With transition-state theory on rev-vdW-DF2//r²SCAN+rVV10 (no better than guessing on published processes), we obtain for the initial uptake of tricarbonyl(trimethylenemethane)ruthenium after the inhibitor (dimethylamino)trimethylsilane (100 Pa; a full layer wherever it stays) on bare Mo(110) versus amorphous SiO2 with 4.1 OH per nm² (precursor at 10 Pa) (remark: this method missed its lab check on sticking probabilities; first steps on ideal surfaces, not a film's selectivity; one patch of a glass that a learned potential made; the limits are for a further step that takes 1 s or no time; the reference surface relaxed to a lower form; the slab has a lower form; this approach missed its lab check on selectivity; uptake on Mo(110) is rough; uptake on SiO2 is rough) a lower limit of log10 of the uptake-rate ratio Mo(110)/SiO₂ at 150 °C of 25.5, a lower limit of log10 of the uptake-rate ratio Mo(110)/SiO₂ at 250 °C of 20.5, an orders of magnitude by which uptake on Mo(110) is faster than on SiO₂ at 150 °C, upper limit of 30.7 and an orders of magnitude by which uptake on Mo(110) is faster than on SiO₂ at 250 °C, upper limit of 26.0.
Calculations on Al/Nb co-doped tetragonal HfO₂ (P42/nmc) with 3.12% Al and 3.12% Nb on the cation sites (stress-free, one quasi-random Hf30AlNbO64 cell) with r²SCAN (remark: not checked against measurements; the tetragonal cell is distorted, and is tetragonal only on average; the cell is held, and may deform if free) yield an average ion-clamped dielectric constant ε∞ of 4.65.
Calculations on an O atom (neighbours Ga at 1.82 Å (which has 4 O), Ga at 1.83 Å (3 O), Zn at 2.19 Å (4 O); 1.87 Å from the defect) at an O vacancy holding one H (charge 0; as H on metal; the missing O was bonded to 1 Ga and 2 Zn; nearest metals Zn at 1.5 Å, Zn at 2.1 Å, Ga at 2.7 Å, Ga at 3.0 Å and Ga at 3.4 Å) in amorphous Ga-Zn-O with Ga:Zn = 1:1 with LAK on r²SCAN geometries (remark: not checked against measurements; a learned potential made the glass; this form is never the stable one in HSE06) yield a ¹⁷O isotropic hyperfine coupling constant of -42.7 MHz, a smallest-magnitude principal value of the ¹⁷O hyperfine tensor of -30.3 MHz, a ¹⁷O hyperfine principal value (intermediate in magnitude) of -30.4 MHz and a ¹⁷O hyperfine tensor eigenvalue of greatest magnitude of -67.4 MHz.
With r²SCAN+rVV10, we obtain for free-standing 2H-WSe₂ monolayer with Na at the W site (remark: such values missed their lab check) a (0/+1) level relative to the valence band maximum of 0.02 eV, a (0/+1) level's depth below the conduction band minimum of 1.68 eV, an ε(+1/0) vs. vacuum of -5.32 eV, a (-1/0) level relative to the valence band maximum of 0.84 eV, a (-1/0) level's depth below the conduction band minimum of 0.86 eV and an ε(0/-1) vs. vacuum of -4.51 eV.
With r²SCAN on HSE06 geometries, we obtain for a Ge_Hf center in zircon-type hafnium orthosilicate (charge -1, spin 1/2, about C2v symmetry, nucleus: Si with 4 O at 1.62 to 1.63 Å, 3.7 Å from the atom with the most spin, mean of 2 alike) (remark: this charge is never the stable one; the isotropic part lacks core polarization) a Si-29 contact hyperfine constant of -13.5 MHz and an axial spin-dipolar term b of the ²⁹Si A-tensor (A∥ = a_iso + 2b) of -1.56 MHz.
With r²SCAN+rVV10//rev-vdW-DF2, we obtain for the reaction AlCl2F* → AlClF* + Cl* on Al/Ni-terminated NiAl(110) (remark: the same calculation in rev-vdW-DF2 missed its lab check) a forward activation barrier from the adsorbed reactant of 0.39 eV and a transition-state level on the energy profile, with the gas-phase reactant as zero of -1.61 eV.
With harmonic transition-state theory on rev-vdW-DF2, we obtain for the decomposition of surface-bound CH₂CHC(C)O to surface-bound CHCHC(C)O and hydrogen adatom on Mo(321) (remark: this method missed its lab check on barriers) a log10(k1/s⁻¹), forward step, T = 200 °C of 10.9, a log10(k1/s⁻¹), forward step, T = 300 °C of 11.3, a log10(k1/s⁻¹), forward step, T = 400 °C of 11.5 and a log₁₀(k_−1/s⁻¹), reverse step, per site with θ = 1 for each reacting adsorbate, T = 300 °C of 4.9.
Calculations on the electron-impact fragmentation of ReOCl₂ gas into the cation ReCl₂⁺ and the atomic anion O⁻ with CCSD(T)//ωB97X-D3(BJ) (remark: not checked against measurements; some of this molecule's thresholds have a large triples correction) yield a thermochemical threshold Eth(0 K) of 14.05 eV.